Computed values

B4NP2As in No. 25
functional: WC
calculated smallest direct gap: 0.309 eV

hexagonal lanthanum sesquioxide, under uniaxial strain of -1.5% in the [1-100] direction
functional: DFT-PBEsol
calculated smallest direct gap: 3.858 eV
expt.: La2O3 (C-form, Ia-3): optical gap = 5.6 eV (film, onset of strong absorption, UV absorption edge)